Computed values

transition state in the aqueous oxidation of the Si-H bond of Si(BH3⁻)(SiH3)(OH)-H (a cluster model of silicon with boron) by H2O2, 3 further explicit waters, etchant at 1 mol/L, one-step oxidation; at this point: Si-O forms, H-O forms, Si-H breaks, O-O breaks and 4 H transfers by B3LYP-D4/C-PCM -> silicon–hydrogen separation along the bond to the leaving group 1.606 Å, abs(ν_imag) 846 cm⁻¹, d(Si–O) of the forming bond 2.956 Å, angle between the incoming and leaving groups at the reaction center 15 °
second transition state in the aqueous oxidation of the Si-H bond of Si(SiH3)F2-H (a cluster model of silicon) by HO2⁻, 3 further explicit waters, etchant at 1 mol/L, multistep oxidation; at this point: H-O forms, Si-H breaks, O-O breaks and H transfer by B3LYP-D4/C-PCM -> silicon–hydrogen separation along the bond to the leaving group 1.612 Å, abs(ν_imag) 672 cm⁻¹
first transition state in the aqueous cleavage of the Si-H bond of Si(OH)2F-H by HF, 3 further explicit waters, etchant at 1 mol/L, associative path; at this point: Si-F forms and 2 H transfers by B3LYP-D4/C-PCM -> silicon–hydrogen separation along the bond to the leaving group 1.462 Å, abs(ν_imag) 180 cm⁻¹, d(Si–F) of the forming bond 2.292 Å, angle between the incoming and leaving groups at the reaction center 79 °
gaseous SiH3(OH), name: silanol by ωB97X-D3(BJ) -> distance from central Si to ligand H 1.478 Å, Si–O distance 1.652 Å, minimum H-Si-H angle 108 °, largest angle subtended at Si by two H atoms 110 °, smallest H–Si–O valence angle 106 °, maximum bond angle θ(H-Si-O) 112 °
gas-phase oxidative addition Ru(chd)(CO)2 + SiH4 → RuH(SiH3)(chd)(CO)2, chd: 1,3-cyclohexadiene by ωB97X-D3(BJ) (remark: the bond is only partly broken in the product) -> r(Si···H) in the product (cleaved bond) 1.90 Å, Mayer bond order of the broken Si-H bond in the product 0.32, length of the newly formed Ru–Si bond in the product 2.41 Å, Ru–Si Mayer bond order in the product (new bond) 0.72, length of the newly formed Ru–H bond in the product 1.64 Å, Ru–H Mayer bond order in the product (new bond) 0.57
first transition state in the aqueous cleavage of the Si-H bond of Si(SiH3)3-H (a cluster model of silicon) by water (helped by F⁻), 3 further explicit waters, etchant at 1 mol/L, associative path; at this point: Si-O forms and 2 H transfers by B3LYP-D4/C-PCM -> silicon–hydrogen separation along the bond to the leaving group 1.489 Å, abs(ν_imag) 885 cm⁻¹, d(Si–O) of the forming bond 2.094 Å, angle between the incoming and leaving groups at the reaction center 85 °
gaseous SiH2(vinyl), name: dihydrido(vinyl)silicon by ωB97X-D3(BJ) -> distance from central Si to ligand H 1.486 Å, distance from central Si to ligand C 1.845 Å, smallest C–Si–H valence angle 111 °, maximum bond angle θ(C-Si-H) 113 °, θ(H–Si–H) 112 °
second transition state in the aqueous cleavage of the Si-H bond of Si(SiH3)F2-H (a cluster model of silicon) by HF2⁻, 3 further explicit waters, etchant at 1 mol/L, associative path; at this point: Si-F forms and H transfer by B3LYP-D4/C-PCM -> silicon–hydrogen separation along the bond to the leaving group 1.485 Å, abs(ν_imag) 188 cm⁻¹, d(Si–F) of the forming bond 2.234 Å, angle between the incoming and leaving groups at the reaction center 79 °
gaseous SiHClBrI⁻, doublet, anion of: bromochloroiodosilane by ωB97X-D3(BJ) -> Si–H distance 1.487 Å, Si–Cl distance 2.113 Å, Si–Br distance 2.407 Å, Si–I distance 2.697 Å, Br–Si–Cl angle 101 °, Br–Si–H angle 96 °
first transition state in the aqueous cleavage of the Si-H bond of SiH3-H by F⁻, 3 further explicit waters, etchant at 1 mol/L, associative path; at this point: Si-F forms by B3LYP-D4/C-PCM -> silicon–hydrogen separation along the bond to the leaving group 1.480 Å, abs(ν_imag) 76 cm⁻¹, d(Si–F) of the forming bond 2.373 Å, angle between the incoming and leaving groups at the reaction center 78 °
the transition state of the gas-phase protolysis SiH3N(CH3)2 + N2H4 → SiH2(N(CH3)2)(NHNH2) + H2, singlet path by ωB97X-D3(BJ) -> interatomic distance R(Si-H) of the cleaving bond 1.90 Å, Mayer bond index of the breaking Si···H bond 0.45, interatomic distance R(H-N) of the cleaving bond 1.22 Å, Mayer bond index of the breaking H···N bond 0.47, bond-forming Si···N distance 1.87 Å, Si–N Mayer bond order (forming bond) 0.77
gas-phase reaction Si(CH3)2(N(CH3)2)2 + SiH(OSiH3)3 → SiH(CH3)2(N(CH3)2) + Si(OSiH3)3(N(CH3)2), second reactant: a molecular model of a hydride; surface modeled: silica by ωB97X-D3(BJ) -> r(Si–H) for the bond formed in the first product 1.49 Å, Mayer's bond order for the new silicon-hydrogen bond in the first-listed product 0.94, net atomic charge of Si in the first product by Hirshfeld partitioning 0.39 e, interatomic distance R(Si-N) of the newly created bond in the second product 1.69 Å, second-product Mayer bond order for the newly created Si–N bond 1.21, Hirshfeld partial charge on Si at the reaction center of the second product 0.57 e
reaction intermediate (SiH₂(CH₃)₂ + SiH₂ → CH₃SiH(CH₃)SiH₃, insertion, gas phase), singlet, both breaking and forming bonds present by ωB97X-D3(BJ) -> interatomic distance R(Si-H) for the bond cleaved during the reaction 2.04 Å, bond order (Mayer) of the Si–H bond broken on going from reactants to products 0.19, silicon–silicon distance for the bond formed by the reaction 2.47 Å, Mayer bond index for the Si-Si bond formed by the reaction 0.63, r_Si–H (bond formed during the reaction) 1.54 Å, MBO(Si–H) for the bond formed during the reaction 0.75
gaseous SiH2(SMe)⁺, singlet, cation of: dihydrido(methanethiolato)silicon by ωB97X-D3(BJ) -> distance from central Si to ligand H 1.466 Å, Si–S distance 2.002 Å, θ(H–Si–H) 122 °, smallest H–Si–S valence angle 117 °, maximum bond angle θ(H-Si-S) 121 °
the second transition state in the aqueous cleavage of the Si-H bond of Si(SiH3)3-H (a cluster model of silicon) by H2F3⁻, 3 further explicit waters, etchant at 1 mol/L, associative path; at this point: Si-H breaks and H transfer by B3LYP-D4/C-PCM -> silicon–hydrogen separation along the bond to the leaving group 1.878 Å, abs(ν_imag) 932 cm⁻¹
intermediate in the aqueous oxidation of the Si-H bond of Si(OSiH3)(SiH3)(OH)-H (a cluster model of silicon with oxygen) by HO2⁻, 3 further explicit waters, etchant at 1 mol/L, multistep oxidation; at this point: adduct by B3LYP-D4/C-PCM -> silicon–hydrogen separation along the bond to the leaving group 1.495 Å